Computed values

With DFT (PBEsol), we obtain for tetragonal Ge3Si (I-42d, No. 122) a V/N of 22.0 A^3/atom.

Calculations on Mg2TaN3 (Cmc21) with r²SCAN+D3(BJ)-ATM yield a V/N of 13.1 A^3/atom.